compound  space group  system  method  remark  min. optical phonon freq. at Γ (imag. as negative) [1/cm]
FeMnAl2  No. 123  -  SevenNet-0 (machine-learned potential)  -  143.3
MnFeCoPt  No. 119  -  SevenNet-l3i5 (machine-learned potential)  not the ground state; doubtful: it relaxed to a cell whose proportions differ from the given one's by over 8%  49.14
RaSrBiSbO6  No. 216  -  PET-MAD-S 1.6 (machine-learned potential)  -  -154.3
CO2  No. 136  -  LDA  -  143.0
SnSi5C6  No. 115  -  GFN1-xTB (tight binding)  -  109.5
MoNi7  No. 225  -  EAM (force field)  -  78.20
Ni5PdIn9  No. 157  -  PET-OMat-S (machine-learned potential)  -  42.14
BeMnS2  No. 122  -  SevenNet-0 (machine-learned potential)  -  97.81
TaW5  C2/m  -  HSE12s  -  140.1
Ta4Mo2C3  No. 156  -  PET-OMat-S (machine-learned potential)  -  46.64
Mn3SiTe4  I-42m  -  PET-OMat-S (machine-learned potential)  not the ground state  58.57
KCu2PSe4  No. 23  -  PBEsol  -  -45.98
Ga2BN3  No. 44  at p = 7.5 GPa  MACE-MPA-0 (machine-learned potential)  -  155.2
wurtzite InN  P63mc  +2.25% biaxial strain in the (0001) plane, other dimensions held  PET-OMat-S (machine-learned potential)  -  92.30
Hf2Re3Fe  No. 166  -  MACE-MPA-0 (machine-learned potential)  -  75.12
Co2VSi2  No. 139  -  PBEsol  -  133.1